Q: What does PBEsol + Landauer transport give for Cu at the Σ11 (113)[1-10] symmetric tilt grain boundary in fcc Ir (Ir-site substitution, solute areal density 1.17 nm⁻²) (remark: the same calculation in r2SCAN missed its lab check on pure metals' clean boundaries; may not be converged)?
A: The solute contribution to the specific grain boundary resistance is 0.062 fΩ m², the area-specific resistance is 0.341 fΩ m², the mean electron reflectance is 41.2 % and the specific Landauer conductance (per unit area) is 1.207 ×10¹⁵ S/m².

Task: estimate the a mean-field microkinetic model on RPBE//rev-vdW-DF2 (worse than guessing on published processes) result for thermal atomic layer deposition of molybdenum on Mo(321) from Mo(η3-allyl)Cp(CO)2 with HCOOH as the co-reactant (doses: 10 Pa for 2 s then 100 Pa for 10 s, with 5 s purges) (remark: this model missed its lab check; every site acts as a step edge in the model; the precursor already loosens a ligand as it lands; the model has no sink for the precursor's carbon, so any that stays limits growth; saturation is unsure, as dense layers rebuild the surface; no growth of Mo, with solid C favoured; that may be false, as this functional puts deposition too far uphill).
Answer: net growth per cycle (GPC) of Mo at 100 °C 0.00 atoms/nm², net growth per cycle (GPC) of Mo at 200 °C 0.00 atoms/nm² and net growth per cycle (GPC) of Mo at 300 °C 0.00 atoms/nm²

Task: estimate the RPBE//rev-vdW-DF2 result for the dissociation of adsorbed HCl into adsorbed Cl and H on Si-terminated Mo5Si3(110) (remark: not checked against measurements).
Answer: ΔEr (each adsorbed species calculated separately) -1.59 eV

Q: What does PBE0-D3(BJ)//ωB97X-D3(BJ) give for the gas-phase dissociative electron attachment e⁻ + WCl5(NCMe) → WCl4(NCMe) + Cl⁻ (NCMe: acetonitrile) (remark: not checked against measurements)?
A: The 0 K thermochemical threshold energy is -0.93 eV.

Task: estimate the PBEsol + Boltzmann transport result for Al3Ni [Pnma] (remark: the same calculation in r2SCAN missed its lab check).
Answer: ρph along the a axis at 295 K 13.7 micro-ohm cm, ρph along the b axis at 295 K 10.8 micro-ohm cm, ρc(295 K), phonon-limited 13.8 micro-ohm cm and average electrical resistivity over crystal directions at 295 K, phonon scattering only 12.6 micro-ohm cm

Q: What does DD-r2SCAN give for Fe(Ga) in β-Ga2O3 (Ga site surrounded by 6 O atoms averaging 2.00 Å away, m_tot(q = +1) = 4 μB, m_tot(q = 0) = 5 μB) (remark: the spin is unsure; such values missed their lab check)?
A: The vertical PL energy, conduction band electron captured by the defect at q = +1 is 3.48 eV.

Q: What does ωB97M-V/SMD//B3LYP-D4 give for the reaction SiH2(SiH3)-SiH3 + NH2O⁻ (Si-Si cleavage, aqueous, Si cluster model) (3 added explicit waters, c(etchant) = 1 mol/L, along the associative path) (remark: this method missed its lab check)?
A: The Gibbs free energy change from the separated reactants to the product complex at 25 °C is -66.5 kJ mol⁻¹.

Q: What does PBE0-D3(BJ) give for the gas-phase reaction AlMe3(py) → AlMe3 + pyridine (py: pyridine) (remark: this method missed its lab check)?
A: The bond dissociation enthalpy at 298 K is 109.4 kJ mol⁻¹ and the molar reaction entropy Δ_rS_m at 298 K and 1 bar is 167 J/(mol K).

Q: What does DFT-r2SCAN give for a Zn atom (bonded to 4 O; 3.64 Å from the defect) at an O vacancy (charge +2; the missing O was bonded to 1 In, 1 Ga and 2 Zn; nearest metals Zn at 2.0 Å, Zn at 2.3 Å, In at 2.6 Å, Ga at 2.6 Å and In at 3.3 Å) in amorphous mixed oxide of indium, gallium and zinc in the atomic proportions 3:1:2 (remark: such values missed their lab check; a learned potential made the glass)?
A: The ⁶⁷Zn NQCC (C_Q) is -6.0 MHz and the electric field gradient asymmetry parameter is 0.49.

Task: estimate the r2SCAN+rVV10 result for Gd-substituted wurtzite AlN (8.33% cation-site substitution) ((0001) thin film under +2% biaxial strain, one quasirandom Al44Gd4N48 supercell, monodomain state).
Answer: frozen-ion piezoelectric constant e33 -0.37 C/m2, e33 (internal-strain contribution) 2.39 C/m2 and clamped-ion elastic constant C33 406 GPa

Task: estimate the r2SCAN ΔSCF result for a nearest-neighbor Mg(Zn)–Ga(Zn) pair in B4 ZnO (charge +1, atom: O with 1 Ga at 1.88 Å, 1 Mg at 2.00 Å and 2 Zn at 2.03 Å, 1.9 Å from the defect) (remark: such values missed their lab check).
Answer: ΔBE(O 1s) vs. defect-free bulk 1.04 eV, initial-state contribution to the O 1s core-level shift relative to the perfect crystal 0.82 eV and final-state term of the O 1s CLS (referenced to the defect-free bulk) 0.22 eV

Q: What does DFT-HSE06 give for an interstitial O2 molecule in a-InGaZnO of composition In:Ga:Zn = 1:3:6 (at a void-edge site hosting molecular O2 (S = 1) at q = 0, neither O coordinated to a metal) (remark: a learned potential made the glass; not checked against measurements, and a related check on crystals missed; one site in one model)?
A: The (0/2-) thermodynamic transition level below the conduction band edge is 0.49 eV, the (0/-) thermodynamic transition level below the conduction band edge is 0.42 eV and the (-/2-) thermodynamic transition level below the conduction band edge is 0.57 eV.